Computed values

amorphous InGaZnO4 (cooled at 3 K/ps), Zn atom (bonded to 4 O; 2.42 Å from the defect) (the higher in coupling of 2 such) at interstitial H (charge +1; as a hydroxyl; nearest metals Ga at 2.2 Å, Zn at 2.4 Å, Zn at 2.4 Å, Zn at 2.5 Å and In at 2.7 Å) by LAK on r²SCAN geometries (remark: such values missed their lab check; a learned potential made the glass; the sign means little, as η is near 1) => quadrupole coupling C_Q of ⁶⁷Zn -9.4 MHz
bare Ru(0001), band of the antisymmetric C-H stretch of CH3 bonded to C (2 modes per cell) at the reacting site before the step Et* → CH2=CH2* + H* (earlier: Et is adsorbed alone), 1.0 nm² cell by r²SCAN+rVV10 (remark: not checked against measurements) => infrared intensity (per cell, field normal to the surface) 4.8 km/mol
2H-molybdenum(IV) telluride, substitutional Br on the Te site (Br<sub>Te</sub>), growth conditions chosen to minimise the dopant's formation energy, chemical potentials of -1.08 eV (Br) and -0.35 eV (Te) referenced to the elements by r²SCAN+rVV10 with HSE06 band edges (remark: not checked against measurements) => formation energy with Fermi level at valence band top (charge +1) 0.39 eV, formation energy with Fermi level at valence band top (charge 0) 1.40 eV, formation energy with Fermi level at valence band top (charge -1) 2.63 eV, formation energy with Fermi level in mid gap 0.99 eV
amorphous In-Ga oxide (In:Ga = 1:5), 60 Ga atoms, defect-free, quenched sample 6 by r²SCAN with semicore states (remark: such values missed their lab check; a learned potential made the glass) => mean size of the quadrupole coupling C_Q of ⁷¹Ga (over all) 17.1 MHz, mean size of the quadrupole coupling C_Q of ⁷¹Ga (over the 41 bonded to 4 O) 17.6 MHz, mean size of the quadrupole coupling C_Q of ⁷¹Ga (over the 19 bonded to 5 O) 16.0 MHz
titanium silicocarbide [#194], vacancy-mediated Zn diffusion, substituting for Si, as a complex with a vacant Si site by r2SCAN meta-GGA => Bader charge of Zn (at the transition state) -0.85 e, magnetic moment of Zn (at the transition state) 0 μB, relaxation volume (at the transition state) 4.0 Å³, shortest Zn-Si distance (at the transition state) 2.40 Å, shortest Zn-Ti distance (at the transition state) 2.51 Å
perovskite CaTiO<sub>3</sub> with 1 Ca replaced by Sr and 1 Ti by Zr in a supercell of 8 formula units, single quasirandom supercell with P1 symmetry at zero stress, pseudocubic axes a, b, c from shortest to longest by DFT (PBEsol) (remark: not checked against measurements; the perovskite cell's tilts and polarity may come from its cation order; includes local shifts around the defects) => mean polar displacement of Ti along a 0.000 Å, mean polar displacement of Ti along b 0.006 Å, mean polar displacement of Ti along c 0.059 Å
In-Ga-Zn oxide (amorphous, 1:4:1 metal atomic ratio), In atom (with a share of the trapped electrons; neighbours O at 2.07, 2.18, 2.34 and 2.47 Å; nearest metal Ga at 2.64 Å; 1.81 Å from the defect) at an O vacancy (charge 0; the missing O was bonded to 1 In, 1 Ga and 1 Zn; nearest metals Ga at 1.5 Å, In at 1.8 Å, Zn at 2.5 Å, Ga at 3.3 Å and Ga at 3.5 Å) by r²SCAN ΔSCF (remark: not checked against measurements; a learned potential made the glass) => core-level In 3d binding-energy shift (relative to its element's mean in the defect-free film) -0.49 eV
gaseous SeH(SiH3), name: hydrido(silyl)selenium by binary-encounter-Bethe (BEB) theory on G0W0 levels//ωB97X-D3(BJ) (remark: not checked against measurements) => electron-impact ionization rate coefficient (Maxwellian electrons, kT = 2 eV) 3.6e-16 m³/s, electron-impact ionization rate coefficient (Maxwellian electrons, kT = 3 eV) 2.8e-15 m³/s, electron-impact ionization rate coefficient (Maxwellian electrons, kT = 5 eV) 1.7e-14 m³/s, electron-impact ionization rate coefficient (Maxwellian electrons, kT = 10 eV) 7.9e-14 m³/s